First-principles data

Crystal & Space group & Case & Theory & Remark & Result \\
\hline
AuCsC$_{2}$ & P4/mmm, #123 & (110) surface, film thickness 10.0 Å & optB88-vdW & doubtful: it includes the strain energy of another functional's geometry & E$_{surf}$ 0.23 J/m^2 \\
K2MgSnTe4 & I-42m & (100) surface, 8.6 Å film & GW (G0W0@r²SCAN) & - & computed energy gap 3.61 eV \\
HfAg$_{2}$Cl$_{6}$ & P$\bar{3}$1m, #162 & - & optB88-vdW & doubtful: it includes the strain energy of another functional's geometry & ΔH$_{f}$ -1.46 eV/atom \\
InAuTe$_{2}$ & P2$_{1}$, #4 & selenium-for-tellurium substitution (4-fold site), 1 in every 16 substituted & GGA-PBEsol & - & ΔE$_{sub}$ -0.15 eV \\
Fe3Si & Fm-3m & Na substituting for Fe (next to 4 Fe and 4 Si), 1 in 24 & PET-OMat-S (machine-learned potential) & - & ΔE$_{sub}$ 3.33 eV \\
Ti$_{2}$HfC & Cmmm, #65 & (100) surface, film thickness 6.9 Å & HSE & doubtful: it includes the strain energy of another functional's geometry & E$_{surf}$ 1.96 J/m^2 \\
Hf4TaSe10 & P-3m1 & Bi substituting for Hf (site 1 of 2), 25% Bi & optB88-vdW & - & density of states N(E) averaged over approximately E$_{F}$ ± 0.4 eV 0.327 states/eV per atom \\
Sn$_{2}$Ti$_{2}$ZrS$_{10}$ & C2/m, #12 & isolated sheet, thickness 1 layer & MACE-MPA-0+D3(BJ) (machine-learned potential) & - & ΔH$_{f}$ -0.95 eV/atom \\
TiHf$_{5}$C$_{3}$N$_{3}$ & P3m1, #156 & neutral nitrogen-site vacancy (site 1 of 3), 36-atom simulation cell & mBEEF & - & density of states N(E) averaged over approximately E$_{F}$ ± 0.4 eV 0.254 states/eV per atom \\
Sc6Ru5Sn & C2/m & - & MS1 & - & density of states N(E) averaged over approximately E$_{F}$ ± 0.4 eV 0.411 states/eV per atom \\
Rh$_{2}$WMg & P4/mmm, #123 & (110) surface, film thickness 6.1 Å & r²SCAN & - & electron work function 4.41 eV \\
Sn$_{3}$CaS$_{4}$ & Cmmm, #65 & arsenic-for-sulfur substitution (next to 2 Ca and 4 Sn), 1 in every 16 substituted & rev-vdW-DF2 & doubtful: it includes the strain energy of another functional's geometry & ΔE$_{sub}$ 1.80 eV \\